First-principles data

ZrHf₂S₃Se₃ (P3m1), Br_S (site 3 of 3), 1 out of 12
functional: rev-vdW-DF2
remark: doubtful
net spin moment of the cell: 0.456 μB
largest spin moment on one atom: 0.084 μB

AlInBN₃ (Cm)
functional: revPBE
remark: doubtful: it includes the strain energy of another functional's geometry
formation energy: -0.47 eV per atom

D022 Al₃Nb, Zn_Al (site 2 of 2), 1 out of 27
functional: DFT (r2SCAN)
remark: doubtful
density of states within about 0.4 eV of the Fermi level: 0.177 states/eV per atom

NiAgAl2 (R-3m), (11-20) surface, 5.6 Å film
functional: r2SCAN+rVV10
work function: 4.35 eV

Ge2TeS (Pm)
functional: hybrid DFT (HSE06)
remark: doubtful
calculated band gap: 0.77 eV

Ti3NbAl2C2 (P3m1), Ge substituting for C (next to 6 Ti), 12.5% Ge
functional: DFT-PBE
lattice constant a: 3.124 Å
lattice constant c: 13.85 Å
mean distance from the doped site to its 6 nearest neighbours: 2.355 Å
change in volume per atom: 3.636 %

InGaAlP3 (P3m1), (11-20) surface, 4.0 Å film
functional: WC
remark: doubtful: it includes the strain energy of another functional's geometry
surface energy: 0.65 J/m²

AlNbO4 (Cmmm), (010) surface, 9.7 Å film
functional: DFT (LDA)
mean distance to the nearest neighbour: 1.889 Å
distance between the film's outermost nuclei: 8.968 Å
shortest distance between two atoms: 1.830 Å

In₂Ga₃ScN₆ (Pm)
functional: DFT-PBEsol
hole mass (harmonic mean over directions): 0.564 m_e

BiSbSeTe2 (R3m), sheet, 1 layer
functional: r2SCAN+D3(BJ)
remark: doubtful
electron affinity: 4.33 eV

MoWRe₂O₁₂ (P4mm)
functional: DFT-PBE
volume: 13.8 Å³ per atom

CrMo₃N₄ (P6̄m2), (112̄0) surface, 5.6 Å thick film
functional: DFT (r2SCAN)
remark: doubtful: it includes the strain energy of another functional's geometry
surface energy: 2.37 J/m²

NaSbSeTe (R3m), (11-20) surface, 10.6 Å film
functional: DFT-PBEsol
calculated band gap: 0.81 eV

CdMgTe₂ (P3m1), (112̄0) surface, 6.9 Å thick film
functional: DFT (LDA)
calculated smallest direct gap: 2.109 eV

ScGeSbTe₄ (R3m), P_Te (next to 3 Sc), 1 out of 16
functional: rev-vdW-DF2
lattice constant a: 4.157 Å
lattice constant c: 41.09 Å
mean distance from the doped site to its 3 nearest neighbours: 2.566 Å
change in volume per atom: -2.297 %

SnGeO₄, freestanding sheet
functional: DFT-PBEsol
ionization potential: 8.43 eV